DFT results

According to DFT-LDA, Pb4Sn4S4TeSe3 (space group Cm) (remark: doubtful: it includes the strain energy of another functional's geometry) has a mixing energy relative to PbSnSSe and PbSnSTe in the R-3m structure of 14.62 meV/atom.
According to DFT-LDA, Pb4Sn4S4Te3Se (space group Cm, #8) (remark: doubtful: it includes the strain energy of another functional's geometry) has a mixing energy relative to PbSnSSe and PbSnSTe in the R-3m structure of 16.07 meV/atom.